Calculated properties

We ran LDA on Pd$_{2}$PtSn$_{2}$ [Cmc2$_{1}$] and found that its DOS near E$_{F}$ (about ±0.2 eV) is 0.348 states/eV per atom.
We ran r²SCAN on a bismuth dopant on an indium site (Bi$_{In}$) in antiperovskite La$_{3}$InO [Pm$\bar{3}$m] (1 in every 8 substituted) (remark: doubtful) and found that its DOS near E$_{F}$ (about ±0.4 eV) is 0.767 states/eV per atom.
When the MgSc$_{3}$Ir$_{2}$(110) surface [P4/mmm] (4.4 Å thick film) is calculated with r²SCAN, the surface energy γ is 1.37 J/m2.
We ran r²SCAN on Zr$_{5}$TiZn$_{4}$ [P4/mmm] and found that its E$_{f}$ is -0.24 eV atom⁻¹.
We ran r²SCAN on Ga2GeSe [I-42d] and found that its calculated E$_{g}$ is 0.80 eV.
When a sheet of CuAsSe2 [Pnma] (1 layer) is calculated with optB86b-vdW, the WF is 4.56 eV.
When the La$_{3}$P$_{2}$(11$\bar{2}$0) surface [R$\bar{3}$m] (4.1 Å thick film) is calculated with HSE06, the WF is 2.20 eV.
We ran r²SCAN+SOC on Sr$_{9}$YAg$_{4}$Zn$_{2}$ [Cm] (dopants far apart) and found that its DOS near E$_{F}$ (about ±0.4 eV) is 0.820 states/eV per atom.
We ran PBEsol on a neutral barium monovacancy (V$_{Ba}$) in BaPd$_{2}$Bi$_{3}$ [R$\bar{3}$m] (24 atoms per supercell, pure elements as reference) and found that its ΔE$_{f}$ is 3.40 eV.
We ran LDA on the gold(100) surface [C2/m] (8.9 Å thick film) and found that its WF is 5.48 eV. Measurements on Au (fcc, Fm-3m) find a work function of 5.22 eV (single crystal, (100) face).
We ran LDA on a platinum dopant on a palladium site (Pt$_{Pd}$) in Ca$_{3}$Pd$_{4}$Al$_{4}$ [I$\bar{4}$2m] (1 in every 12 substituted) (remark: doubtful: it includes the strain energy of another functional's geometry) and found that its substitutional energy is -0.59 eV.
We ran r²SCAN0 on a neutral silver antisite on the bismuth site (Ag$_{Bi}$) in Cs$_{4}$Ag$_{2}$PBi [Amm2] (32-atom supercell) and found that its calculated largest energy gap near the Fermi level is 1.622 eV and its calculated HOMO-LUMO energy gap ΔE$_{HL}$ is 1.622 eV.